compound; symmetry; system; method; remark; ionisation energy [eV]; measured
zinc-blende silicon carbide; -; (110) surface plane, film thickness: 13.9 Å, termination: H; HSE06@PBE; -; 5.68; -
SrCaPCl; P4/mmm; (110) surface plane, slab thickness = 6.1 Å; PBEsol; -; 3.60; -
Ga3AsSb2; Imm2; (100) surface plane, slab thickness = 8.6 Å; PBE; -; 4.69; -
B27 titanium monosilicide; -; (100) surface plane, slab thickness = 6.5 Å; r2SCAN; -; 2.96; -
wurtzite cadmium(II) sulfide; -; (11-20) surface plane, slab thickness = 4.2 Å; PBE; -; 6.15; CdS (P63mc): ionisation energy = 7.21 eV
BAlN2; P3m1; (11-20) surface, 7.1 Å film; HSE06; -; 5.72; -
SnGeTe2; P4/mmm; (110) surface, 6.1 Å film; LDA; -; 4.15; -
Hf2PtNiSn2; R3m; (11-20) surface plane, slab thickness = 4.4 Å; PBEsol; -; 4.24; -
MnSb2F12; -; Sn substituting for Sb in a sheet, 25% Sn; PBEsol+U; doubtful; 9.62; -
GeI2; R-3m; sheet, 2 layers; rev-vdW-DF2; -; 5.99; -
Ga2TeSe; -; two-dimensional (2D) nanosheet; LDA; doubtful; 5.61; -
zirconium germanate (ZrGeO4); -; film, in (001) orientation,, ca. 10 Å thick; r2SCAN; -; 7.86; -
potassium chloride (KCl); -; film, in (110) orientation,, approximately 8 Å thick, with Rb on the outermost K sites; PBEsol; -; 5.32; -
4H-cadmium(II) iodide; -; two-dimensional (2D) nanosheet, 3 monolayers; r²SCAN+D4; -; 6.61; -
aluminum nitride (AlN); -; (11-20) surface plane, slab thickness = 6.3 Å; PBE; -; 5.83; AlN (P63mc): ionisation energy = 9.5 eV (air-exposed epitaxial film, unchanged after sputter and anneal, synchrotron ARUPS)
zirconium nitride bromide (ZrNBr); -; two-dimensional (2D) nanosheet; PBEsol; -; 6.25; -
thortveitite-type magnesium pyroarsenate; -; (110) surface plane, slab thickness = 5.2 Å; PBE; -; 7.62; -
Hf3TiSe8; C2/m; two-dimensional (2D) nanosheet, 2 monolayers; PBE+D3(BJ); doubtful: the cells may differ in a second way, such as a distortion that only some of them made, so their differences needn't come from the stated change; 5.41; -
Janus SnSSe; P3m1; two-dimensional (2D) nanosheet, 3 monolayers; HSE06@PBE; doubtful; 6.11; -
Al4PAs2Sb; P3m1; (11-20) surface plane, slab thickness = 6.1 Å; r2SCAN; -; 5.41; -
InGaPAs; Cm; (010) surface, 6.2 Å film; r2SCAN; -; 5.57; -
Y2O3; R-3c; (0001) surface, 5.1 Å film; HSE06; -; 4.28; -
potassium hexafluoroarsenate (KAsF6); R-3; (11-20) surface plane, slab thickness = 11.1 Å; PBEsol; -; 9.56; -
MgGeAs2; Pna21; (010) surface, 4.2 Å film; PBEsol; -; 5.41; -
Bi3SbTe6; -; two-dimensional (2D) nanosheet; HSE03; doubtful; 5.43; -
Pb5S2Se3; C2/m; (110) surface plane, slab thickness = 8.2 Å; PBE; -; 4.68; -
silicon dioxide (SiO2); -; film, in (010) orientation,, approximately 9 Å thick, with Se on the outermost O sites; SCAN; -; 5.95; -
AlIn3Ga2Se6; -; sheet; PBE; doubtful; 5.82; -
silicon phosphide (SiP); -; two-dimensional (2D) nanosheet; HSE06; -; 6.14; -
α-gallia; R-3c; (0001) surface plane, slab thickness = 6.7 Å; HSE06@PBE; -; 8.50; -
Ga5AlP6; Cm; (010) surface plane, slab thickness = 5.8 Å; PBE; -; 5.51; -
w-BN; P63mc; (10-10) surface, 13.2 Å film; HSE06@PBE; -; 7.30; -